Simulation summary

r2SCAN+rVV10 predicts that the 197Au Mössbauer spectrum of Ba2RhAuN [P4/mmm] has a gold quadrupole splitting Δ of -0.37 mm/s, a Vzz at the Au nucleus of -3.53 ×10²¹ V/m² and a η of the EFG at Au of 0.00.
r2SCAN gives the 197Au Mössbauer spectrum of monoclinic Au1 Ga1 Sr2 [P21/m] a gold quadrupole splitting Δ of -4.02 mm/s, a Vzz at the Au nucleus of -37.3 ×10²¹ V/m² and a η of the EFG at Au of 0.33.
r2SCAN predicts that the 197Au Mössbauer spectrum of orthorhombic Au1 Pt1 Zn2 [Pmmm] has a gold quadrupole splitting Δ of -1.68 mm/s, a Vzz at the Au nucleus of -14.2 ×10²¹ V/m² and a η of the EFG at Au of 0.84.
r2SCAN gives the 193Ir Mössbauer spectrum of rhombohedral Eu1 Ir1 O6 Sr3 [R-3c] an iridium quadrupole splitting Δ of 2.46 mm/s, a Vzz at the Ir nucleus of 15.9 ×10²¹ V/m² and a η of the EFG at Ir of 0.00.
r2SCAN gives the 193Ir Mössbauer spectrum of tetragonal Ga1 Ir2 V1 [I4/mmm] an iridium quadrupole splitting Δ of 1.76 mm/s, a Vzz at the Ir nucleus of 11.4 ×10²¹ V/m² and a η of the EFG at Ir of 0.05.
r2SCAN gives the 193Ir Mössbauer spectrum of hexagonal Ir1 Sn1 [P6/mmm] an iridium quadrupole splitting Δ of 3.08 mm/s, a Vzz at the Ir nucleus of 17.9 ×10²¹ V/m² and a η of the EFG at Ir of 0.85.
r2SCAN predicts that the 197Au Mössbauer spectrum of hexagonal Au1 Cu6 Zn1 [P-6m2] has a gold quadrupole splitting Δ of 0.45 mm/s, a Vzz at the Au nucleus of 4.24 ×10²¹ V/m² and a η of the EFG at Au of 0.00.
r2SCAN predicts that the 197Au Mössbauer spectrum of tetragonal Au1 Cu1 Sc1 [I4mm] has a gold quadrupole splitting Δ of -1.90 mm/s, a Vzz at the Au nucleus of -17.9 ×10²¹ V/m² and a η of the EFG at Au of 0.00.
r2SCAN gives the 193Ir Mössbauer spectrum of monoclinic Hf2 Ir1 Zn1 [P21/m] an iridium quadrupole splitting Δ of 5.04 mm/s, a Vzz at the Ir nucleus of 32.3 ×10²¹ V/m² and a η of the EFG at Ir of 0.29.
r2SCAN gives the 197Au Mössbauer spectrum of Y3MgAgAu2Cd2 [Amm2] a gold quadrupole splitting Δ of 2.26 mm/s, a Vzz at the Au nucleus of 21.2 ×10²¹ V/m² and a η of the EFG at Au of 0.18.
r2SCAN gives the 197Au Mössbauer spectrum of monoclinic Ag1 Au2 Ba8 Rh1 [P2/m] a gold quadrupole splitting Δ of 0.68 mm/s, a Vzz at the Au nucleus of 6.32 ×10²¹ V/m² and a η of the EFG at Au of 0.31.
r2SCAN gives the 193Ir Mössbauer spectrum of rhombohedral Ag2 Cl6 Ir1 Na1 [R-3] an iridium quadrupole splitting Δ of -0.10 mm/s, a Vzz at the Ir nucleus of -0.63 ×10²¹ V/m² and a η of the EFG at Ir of 0.00.
r2SCAN gives the 197Au Mössbauer spectrum of orthorhombic Au1 Fe1 Rh1 [Cmcm] a gold quadrupole splitting Δ of 0.67 mm/s, a Vzz at the Au nucleus of 5.90 ×10²¹ V/m² and a η of the EFG at Au of 0.69.
r2SCAN predicts that the 193Ir Mössbauer spectrum of tetragonal Ba1 Ir2 Sn2 [I4/mmm] has an iridium quadrupole splitting Δ of -0.14 mm/s.
r2SCAN gives the 197Au Mössbauer spectrum of orthorhombic Al1 Au1 La1 [Imm2] a gold quadrupole splitting Δ of 5.01 mm/s, a Vzz at the Au nucleus of 47.1 ×10²¹ V/m² and a η of the EFG at Au of 0.14.
r2SCAN gives the 197Au Mössbauer spectrum of tetragonal Ag1 Au1 Y2 [P4/mmm] a gold quadrupole splitting Δ of 0.58 mm/s, a Vzz at the Au nucleus of 5.48 ×10²¹ V/m² and a η of the EFG at Au of 0.00.
r2SCAN predicts that the 197Au Mössbauer spectrum of Ti4AuZn5 [C2/m] has a gold quadrupole splitting Δ of -2.39 mm/s, a Vzz at the Au nucleus of -19.8 ×10²¹ V/m² and a η of the EFG at Au of 0.93.
r2SCAN gives the 197Au Mössbauer spectrum of tetragonal Au2 Ru1 Zn5 [I4/mmm] a gold quadrupole splitting Δ of 0.76 mm/s, a Vzz at the Au nucleus of 7.16 ×10²¹ V/m² and a η of the EFG at Au of 0.00.
r2SCAN gives the 197Au Mössbauer spectrum of tetragonal Au1 Ni2 Y2 [P4/mbm] a gold quadrupole splitting Δ of 2.71 mm/s, a Vzz at the Au nucleus of 25.5 ×10²¹ V/m² and a η of the EFG at Au of 0.00.
r2SCAN predicts that the 197Au Mössbauer spectrum of orthorhombic Au2 Pd6 Ti1 [Fmmm] has a gold quadrupole splitting Δ of -0.98 mm/s, a Vzz at the Au nucleus of -9.27 ×10²¹ V/m² and a η of the EFG at Au of 0.02.
r2SCAN gives the 197Au Mössbauer spectrum of orthorhombic Au1 Ir2 La2 [Immm] a gold quadrupole splitting Δ of 4.39 mm/s, a Vzz at the Au nucleus of 39.6 ×10²¹ V/m² and a η of the EFG at Au of 0.53.
r2SCAN gives the 193Ir Mössbauer spectrum of tetragonal Al4 Ir1 Pd3 [P4/mmm] an iridium quadrupole splitting Δ of 0.27 mm/s, a Vzz at the Ir nucleus of 1.74 ×10²¹ V/m² and a η of the EFG at Ir of 0.00.
r2SCAN predicts that the 193Ir Mössbauer spectrum of NiIr2Zn4 [I4/mmm] has an iridium quadrupole splitting Δ of -2.22 mm/s, a Vzz at the Ir nucleus of -13.0 ×10²¹ V/m² and a η of the EFG at Ir of 0.80.
r2SCAN predicts that the 197Au Mössbauer spectrum of orthorhombic Au4 Ca11 In9 [Cmmm] has a gold quadrupole splitting Δ of 3.87 mm/s, a Vzz at the Au nucleus of 35.2 ×10²¹ V/m² and a η of the EFG at Au of 0.48.